1. Nb4SnSiC2 (P-6m2): r2SCAN density of states at the Fermi level 0.51 per eV per atom
2. La1 Na3 Pu2 Te6 (C2/m): r²SCAN+rVV10 electron effective mass in a direction tilted 6 degrees from the a axis 7.8 m0, effective electron mass in the b direction 10 m0, electron effective mass in a direction tilted 6 degrees from the perpendicular to the ab plane 30 m0
3. Hg1 O2 Sr1 (R-3m): r²SCAN shifted to the HSE06 gap ordinary refractive index at 589 nm 1.84, index of refraction for c-polarized light (589 nm) 2.20
4. Ag1 Au2 Cu1 Pd4 (P4/mmm): r2SCAN volume-specific absorption cross-section σ_abs/V of a small sphere in H₂O (400–700 nm) 21 μm²/μm³, volume-specific absorption cross-section σ_abs/V of a small sphere in H₂O (700–1350 nm) 5.1 μm²/μm³
5. In1 Pd1 Y1 Zn1 (F-43m): r2SCAN reflectivity for light of wavelength 450 nm 37 %, reflectivity for light of wavelength 550 nm 59 %, reflectivity for light of wavelength 633 nm 70 %, reflectivity for light of wavelength 650 nm 71 %
6. Ag1 Mg2 Pt2 Sc5 (P4/mbm): r2SCAN volume-specific absorption cross-section σ_abs/V of a small sphere in H₂O (400–700 nm) 24 μm²/μm³, volume-specific absorption cross-section σ_abs/V of a small sphere in H₂O (700–1350 nm) 6.6 μm²/μm³
7. Au1 Ba1 Bi2 Rh1 (P2_1/m): r²SCAN+rVV10 occupation n_6s per Bi atom 1.8, Bi 6s-band center vs. EF (occupied states) -11.16 eV, occupation n_6p per Bi atom 3.6, Bi 6p-band center vs. EF (occupied states) -2.97 eV
8. Cu2 La2 Sn1 (Cmmm): r2SCAN stiffness matrix element C11 106 GPa, stiffness matrix element C12 48.0 GPa, stiffness matrix element C13 57.4 GPa, stiffness matrix element C22 95.4 GPa, stiffness matrix element C23 47.2 GPa, stiffness matrix element C33 76.6 GPa